r²SCAN run on ZrPd₂Sb(101̄0) (P6₃/mmc, No. 194), 7.7 Å slab finished: N(E) within ~0.2 eV of E_F = 0.474 states/eV per atom
r²SCAN run on LaPdSn₂(100) (Cmcm, No. 63), 6.7 Å slab finished: N(E) within ~0.2 eV of E_F = 0.779 states/eV per atom
r²SCAN run on PdTaF₆ (C2/m, No. 12), two-dimensional structure, 2L finished: N(E) within ~0.2 eV of E_F = 0.584 states/eV per atom
HSE06 run on Mg4NiAu2 (R-3m), (10-10) surface, 3.9 Å film finished: N(E) within ~0.2 eV of E_F = 0.341 states/eV per atom
HSE03 run on Hf₂Co₂Au (P4/mbm, No. 127) finished: N(E) within ~0.2 eV of E_F = 0.673 states/eV per atom
r²SCAN run on CaPd2GeSi (I4mm), (100) surface, 6.3 Å film (remark: doubtful) finished: N(E) within ~0.2 eV of E_F = 0.613 states/eV per atom
OFR2 run on Mg₂Au₂Ag₃ (C2/m, No. 12) finished: N(E) within ~0.2 eV of E_F = 0.266 states/eV per atom
r²SCAN run on Hf₅ZrRu₆(010) (Cmmm, No. 65), 13.6 Å slab finished: N(E) within ~0.2 eV of E_F = 0.515 states/eV per atom
r²SCAN run on CaScBi₂ (R3̄m, No. 166) finished: N(E) within ~0.2 eV of E_F = 0.476 states/eV per atom, mean Fermi velocity ⟨v_F⟩ = 4.729 10⁵ m/s
r²SCAN run on lacunar spinel V₄GaSe₈(001) (F4̄3m, No. 216), 15.1 Å slab finished: N(E) within ~0.2 eV of E_F = 0.387 states/eV per atom, spin polarization near E_F = 70.83 %, largest on-site spin moment = 1.873 μB
r²SCAN run on Ni3GeSe4 (I-42m), (100) surface, 10.7 Å film finished: N(E) within ~0.2 eV of E_F = 0.684 states/eV per atom
PBEsol run on MgNiO₃(100) (Pnma, No. 62), 10.2 Å slab finished: N(E) within ~0.2 eV of E_F = 0.443 states/eV per atom
r2SCAN+SOC run on MgTiAu₄(110) (P4/mmm, No. 123), 9.6 Å slab finished: N(E) within ~0.2 eV of E_F = 0.713 states/eV per atom
HSE06 run on SrScPd₂Al(100) (I4̄m2, No. 119), 4.3 Å slab finished: N(E) within ~0.2 eV of E_F = 0.727 states/eV per atom
PBEsol run on La₃Pd₂CuAl₃(101̄0) (P6̄2m, No. 189), 18.8 Å slab finished: N(E) within ~0.2 eV of E_F = 0.680 states/eV per atom
r2SCAN+D4 run on Ag₈Al (I4/mmm, No. 139) finished: N(E) within ~0.2 eV of E_F = 0.262 states/eV per atom